According to PBEsol, Ga substituting for Al (next to 8 Al and 6 Cr) in CrAl2 [Cmcm] (1 in 32) has a mean density of states in a window of roughly ±0.4 eV centred on EF of 0.511 states/eV per atom, a total magnetization of the cell of 0.001 μB and a maximum spin magnetic moment on a single atom of 1.845 μB. According to PBEsol+D3(BJ), Bi incorporated on the Sn sublattice in GeSi3C3Sn [Pm] (1/4 substitution) (remark: doubtful: it includes the strain energy of another functional's geometry) has a substitutional energy of 1.2 eV. At the HSE06 level, the (10-10) surface of Au7In6Sb2 [P-3m1] (7.9 Å film) shows a mean density of states in a window of roughly ±0.2 eV centred on EF of 0.260 states/eV per atom. According to PBEsol, Ti5MnRh4 [P4/mmm] has a stiffness matrix element C33 of 296.2 GPa, a stiffness matrix element C44 of 57.49 GPa, a Voigt-Reuss-Hill Poisson ratio ν_VRH of 0.356, an isotropic aggregate VP of 5.944 km s⁻¹, a transverse acoustic velocity vT in polycrystalline form of 2.810 km s⁻¹ and a θD from elastic constants of 390.0 K. According to r2SCAN, the (001) surface of SrPd5Bi2 [Immm] (11.5 Å film) has a mean NN distance of 2.750 Å, a slab thickness between the outermost nuclei of 11.08 Å and a shortest interatomic distance of 2.673 Å. At the r2SCAN level, the (110) Sc2In2GaN5 surface [C2/m] (thickness t = 12.1 Å) shows a surface formation energy of 2.1 J m-2. At the PBEsol level, Pt4Ni3Sn [I4/mmm] shows a theoretical energy band gap of 0.0 eV. At the GLLB-SC level, Ba4PbTe5 [I4/mmm] shows a theoretical energy band gap of 2.6 eV. At the LDA level, a neutral Ti-on-Ni antisite defect (8-fold site) in TiNi2Te3 [P2_1/m] (vs. pure elements, 24 atoms/cell) (remark: doubtful: it includes the strain energy of another functional's geometry) shows a defect formation energy of -1.3 eV. According to TM, H substituting for O (next to 2 Cu) in Sr2CuO3 [Immm] (3.7% H) has a mean density of states in a window of roughly ±0.4 eV centred on EF of 0.147 states/eV per atom. At the r2SCAN level, Nb3Rh [P4/mmm] shows a lattice parameter a of 4.533 Å and a c-axis length of 3.271 Å. According to WC, the (11-20) Ba2H3I surface [P-3m1] (thickness t = 4.4 Å) has a VBM depth below vacuum of 4.5 eV. At the PBEsol level, the (11-20) surface of ScZrCu4Ga2 [P-6m2] (10.4 Å film) shows a mean density of states in a window of roughly ±0.2 eV centred on EF of 0.652 states/eV per atom. According to HSE06, the (100) AgTlI2 surface [I4/mcm] (thickness t = 12.3 Å) has a mean NN distance of 3.068 Å, a slab thickness between the outermost nuclei of 11.46 Å and a shortest interatomic distance of 2.852 Å. At the rev-vdW-DF2 level, an isolated sheet of Hf3SSe2Te3 [R3] (number of layers: 1) shows a mean density of states in a window of roughly ±0.2 eV centred on EF of 0.275 states/eV per atom. According to HSE06, TiSi2O6 [Cc] (remark: doubtful: it includes the strain energy of another functional's geometry) has a formation energy referenced to the C2/c phases of SiO2 and TiO2 of 9.090 meV/atom. At the PBEsol level, the (100) SrCaNb2O6 surface [I-42m] (thickness t = 8.4 Å) shows a mean density of states in a window of roughly ±0.2 eV centred on EF of 0.412 states/eV per atom. According to r²SCAN+rVV10, a neutral vacant Se site (site 2 of 7) in NbW3SSe7 [Pm] (24 atoms per supercell) has a mean density of states in a window of roughly ±0.4 eV centred on EF of 0.372 states/eV per atom. At the HISS level, a neutral vacant P site (next to 2 Al and 2 In) in In4AlP3As2 [Imm2] (30 atoms per supercell) (remark: doubtful) shows a total magnetization of the cell of 0.500 μB and a maximum spin magnetic moment on a single atom of 0.048 μB. According to PBEsol, Cd18Se6Te11S [P31m] has a theoretical largest gap near EF of 0.247 eV and a theoretical HOMO-LUMO energy gap ΔEHL of 0.247 eV. At the rev-vdW-DF2 level, a (001) film of Ti5O2 (about 8 Å thick, with V for the outermost Ti) shows a work function of 3.3 eV. At the HSE06 level, a neutral vacant Sr site in BaSrMg4 [F-43m] (24 atoms per supercell) shows a mean density of states in a window of roughly ±0.4 eV centred on EF of 0.749 states/eV per atom. At the PBEsol level, Fr2Se [Fm-3m] shows a formation energy of -1.0 eV per atom. According to LAK, NaBC [P-6m2] has a V/N of 9 Å3/atom.